Calculated properties

| Compound | Symmetry | Case | Functional | Calculated height of the onset of absorption above the band gap with spin-orbit coupling [eV] | Refractive index at 589 nm with spin-orbit coupling | Birefringence at 589 nm with spin-orbit coupling |
|---|---|---|---|---|---|---|
| chalcopyrite MgSiP2 | - | gap: HSE06, wavelength: 589, thickness: 500 | an independent-particle absorption spectrum with spin-orbit coupling (r2SCAN, with HSE06's shift) | 0.89 | 3.01 | 0.044 |
| SrBi2O6 | P-31m | gap: HSE06, wavelength: 589, thickness: 500 | an independent-particle absorption spectrum with spin-orbit coupling (r2SCAN, with HSE06's shift) | 0.24 | 2.10 | 0.085 |
| BiSb3S6 | P21/m | gap: HSE06, wavelength: 589, thickness: 500 | an independent-particle absorption spectrum with spin-orbit coupling (r2SCAN, with HSE06's shift) | 0.26 | 4.38 | 0.956 |
| cinnabar-type HgSe | - | gap: HSE06, wavelength: 589, thickness: 500 | an independent-particle absorption spectrum with spin-orbit coupling (r2SCAN, with HSE06's shift) | 0.23 | 3.63 | 0.399 |